{"compound": "substitutional Zr at the Ni site of the Σ5 (310)[001] symmetric tilt grain boundary in CsCl-type NiAl", "system": "replacing the most tightly squeezed nickel atom, one solute atom for every 0.78 nm²", "method": "r²SCAN", "remark": "not checked against measurements", "segregation energy relative to a substitutional site in bulk NiAl (negative = favorable segregation) [eV]": -1.16}